crystal & system & method & remark & adsorption energy (negative if bound) [eV] \\
\hline
F2 adsorbed on hydroxylated monoclinic HfO2(-111), with 2.3 terminal OH and 2.3 bridging OH per nm² & coverage 0.76 per nm², intact & r²SCAN+rVV10 & not checked against measurements; at best metastable, as a reacted form is lower in r2SCAN+rVV10 & -0.25 \\